Simulation summary

ZnPSe (Pmn21)
functional: r²SCAN
cell volume per atom: 19.5 Å³ per atom

wurtzite beryllium sulfide, (11-20) plane strained biaxially by +1.5%
functional: r²SCAN
remark: without LO-TO splitting
top zone-centre optical mode: 587 cm-1

ordered Hf0.5Ti0.5SeTe (P3m1, #156), (0001) plane strained biaxially by -2%
functional: optB88-vdW
cell volume per atom: 26.5 Å³ per atom

NaLuO2 (P63/mmc)
functional: r²SCAN
formation energy: -3.04 eV per atom

Ge1 O1 S1 (Cm, #8)
functional: MACE-MPA-0 (machine-learned potential)
remark: doubtful: it includes the strain energy of another functional's geometry
ΔE_mix vs. P63mc GeS2 and P63mc GeO2: 66.62 meV atom⁻¹

HfTi2S6 (P-31m), -1% biaxial strain in the (0001) plane
functional: rVV10
elastic strain energy: 2.179 meV atom⁻¹
average in-plane stress (tensile positive): -1.717 GPa

In3 Zr5 (Cmmm, #65)
functional: AM05
remark: doubtful: it includes the strain energy of another functional's geometry
formation energy: -0.29 eV per atom

Rb1 S2 Y1 (P6_3/mmc, #194)
functional: DFT-LDA
remark: without LO-TO splitting
top zone-centre optical mode: 313 cm-1